Calculated properties

In2PAs (Pmn21) | GFN1-xTB (tight binding) | atomic volume 27.3 A^3/atom
rhombohedral In2AlGaO6 (R3) | GW (G0W0@PBE) | calculated direct band gap 3.389 eV
monoclinic Al4P3As (Cm), (001) plane strained biaxially by +2.4% | DFT-PBE | lowest zone-center optical phonon frequency (negative if imaginary) 96.97 cm-1 | direction-averaged optical dielectric constant 8.603 | mean long-wavelength refractive index 2.933
triclinic Sc2AlIn3N6 (P1), at a pressure of 7.5 GPa | DFT-PBEsol | calculated direct band gap 1.976 eV
monoclinic Fe3CoP4O16 (Pm) | DFT-r2SCAN | largest atomic spin magnetic moment 4.160 μ_B
monoclinic SnGe2O6 (C2), (001) plane strained biaxially by -1.2% | DFT-r2SCAN | effective mass of electrons 0.39 m_e
hexagonal FeSe, +1.5% (0001) biaxial strain, out-of-plane dimension fixed | revTPSS | net magnetization 1.30 μB per atom
Pb2CGe (Cm) | SevenNet-l3i5 (machine-learned potential) (remark: without LO-TO splitting) | highest Γ-point phonon frequency 455 cm-1
monoclinic SnZnSeTe (Pm) | PET-OMat-S (machine-learned potential) | modulus of rigidity (Hill average) 11.09 GPa | aggregate Young's modulus Y (VRH) 27.36 GPa | Poisson's ratio (Voigt–Reuss–Hill average) 0.234 | polycrystalline longitudinal elastic wave velocity vl 2.474 km/s | isotropic aggregate VS 1.458 km/s | elastic-constant Debye temperature TD 153.0 K
CaMn3Ir4O12 (Im-3) | PBE+U | atomic volume 11.2 A^3/atom
Ga3As2Bi (I-4m2) | DFT (LDA) | atomic volume 24.8 A^3/atom
rhombohedral PbHg4SeTe4 (R3m) | DFT-r2SCAN | atomic volume 36.5 A^3/atom
tetragonal KCuNbN2 (P-4m2) | SevenNet-0 (machine-learned potential) | formation enthalpy -0.29 eV atom⁻¹
GeSi3 (P-4m2), +3.6% biaxial strain in the (100) plane | DFT-r2SCAN | strain-induced change in total energy 33.73 meV atom⁻¹ | mean biaxial stress (tension positive) 6.873 GPa
tetragonal HfTaGe2 (P4/mmm) | DFT-r2SCAN | density 11.20 g/cm³ | mean nearest-neighbour distance 2.652 Å | lattice constant a 3.757 Å | c-axis lattice parameter 5.304 Å | mean bond length between the Ge site and its 6 nearest neighbours 2.655 Å
orthorhombic ScInS2Te (Imm2) | DFT-PBEsol | calculated direct band gap 1.517 eV
monoclinic Cd4SSeTe2 (Pm) | rev-vdW-DF2 | formation enthalpy -0.38 eV atom⁻¹
tetragonal Sr2HfSnO6 (P4/mmm) | DFT-PBE | formation enthalpy -2.80 eV atom⁻¹
tetragonal FeSn2 (P4/mmm) | MACE-MPA-0 (machine-learned potential) | formation enthalpy 0.11 eV atom⁻¹
trigonal Pb2Zn2SeSTe2 (P3m1) | revPBE | effective mass of electrons 0.34 m_e
tetragonal Ti3Ru5RhAl3 (P4mm), uniaxial strain ∥ [100]: +4.5% | revPBE | D(E) averaged from about 0.4 eV below to about 0.4 eV above EF 0.462 states/eV per atom
PbZnSe2, sheet, strained +4.5% along both in-plane axes | PBE0@PBE | calculated direct band gap 1.794 eV
monoclinic Sn2SiGe3 (Cm) | DFT-PBEsol | lattice constant a 13.88 Å | b 4.191 Å | c-axis lattice parameter 5.933 Å | density 5.141 g/cm³ | mean nearest-neighbour distance 2.495 Å | β angle of the conventional unit cell 115.2 °
HfZr2TiN4 (Fmmm) | DFT-PBEsol | calculated Eg 0.00 eV